Computed values

Calculations on ordered Ta0.5Nb0.5OBr2I (Cm, #8) with SevenNet-l3i5+D3(BJ) (machine-learned potential) (remark: doubtful: the cell and its end members may not have kept one structure) yield a mixing enthalpy with respect to C2/m NbOBr2I and C2/m TaOBr2I of -0.362 meV/atom.